DFT results

dissociation step *CH2C(O)CHCC(CC)CC → *CH2C(O)CHCC(C)CC + *C on the (10-11) facet of Ru by optB88-vdW//rev-vdW-DF2 (remark: not checked against measurements) => reaction energy relative to isolated adsorbed species, without coadsorbate interactions -0.64 eV
isolated slab with 6 metal-atom layers built from bulk ferroelectric Pca21 ZrO2 in the (001) orientation, [001] polar axis, 1 N per 27 Å² cell replacing O on the positive side, each paired with one H⁺ added to the negative side by r²SCAN+rVV10 (remark: not checked against measurements) => mean bond length of N bound to 4 cations (inside the film) 2.12 Å, mean Bader charge of N bound to 4 cations (inside the film) -1.66 e
non-crystalline HfO2 with 6.7 surface OH groups per square nanometer, reaction O-H* + Hf(MeCp)2Me(OMe) → O-Hf(MeCp)2Me* + MeOH (Hf(MeCp)2Me(OMe) = methoxo(methyl)bis(methylcyclopentadienyl)hafnium), 1.19 nm² slab cell, gas phase at 10 Pa by transition-state theory on rev-vdW-DF2//r²SCAN+rVV10 (remark: not checked against measurements; one patch of a glass that a learned potential made) => Arrhenius activation energy for desorption of the gaseous product at 250 °C 0.47 eV, log10 k_des (k_des in s⁻¹) for the gaseous product at 250 °C 11.2
surface reaction CH3N(CH2)NH2_ads → CH3N(CH)NH2_ads + H_ads on single-crystal Ni(111) by harmonic transition-state theory on optB88-vdW//rev-vdW-DF2 (remark: the same calculation in rev-vdW-DF2 missed its lab check on barriers) => 200 °C forward rate constant, log10(k/s⁻¹) 7.1, 300 °C forward rate constant, log10(k/s⁻¹) 8.2, 400 °C forward rate constant, log10(k/s⁻¹) 8.9, 300 °C reverse rate constant per site at unit coverages, log10(k/s⁻¹) 5.9